DFT results

gallium(II) oxide (Pbca) | DFT (r2SCAN) | theoretical density: 4.96 g/cm3 | energy above the convex hull of competing phases: -31 meV per atom | cohesive energy: 4.57 eV/atom
HfIrZn (Cmcm) | DFT (r2SCAN) | theoretical density: 14.43 g/cm3 | energy above the convex hull of competing phases: -95 meV per atom | cohesive energy: 5.81 eV/atom | DOS at EF: 0.34 per eV per atom
Hf5C4N (Immm) | DFT (r2SCAN) | theoretical density: 12.86 g/cm3 | energy above the convex hull of competing phases: -2 meV per atom | cohesive energy: 8.01 eV/atom | DOS at EF: 0.14 per eV per atom
Cs2Cd2O3 (C2/m) | DFT (r2SCAN) | theoretical density: 5.94 g/cm3 | cohesive energy: 2.96 eV/atom
LaInTi2Sb2O12 (P312) | DFT (r2SCAN) | theoretical density: 5.73 g/cm3 | energy above the convex hull of competing phases: 25 meV per atom | cohesive energy: 5.58 eV/atom
Be2Si2BAs5 (I-42d) | r2SCAN+rVV10 | theoretical density: 4.31 g/cm3 | energy above the convex hull of competing phases: 59 meV per atom | cohesive energy: 4.10 eV/atom
TaNbC2 (P4/nmm) | DFT (r2SCAN) | theoretical density: 11.06 g/cm3 | energy above the convex hull of competing phases: 19 meV per atom | cohesive energy: 8.07 eV/atom | DOS at EF: 0.33 per eV per atom
Ni3Pd2Ga10 (R-3m) | DFT (r2SCAN) | theoretical density: 7.61 g/cm3 | energy above the convex hull of competing phases: 35 meV per atom | cohesive energy: 3.73 eV/atom | DOS at EF: 0.37 per eV per atom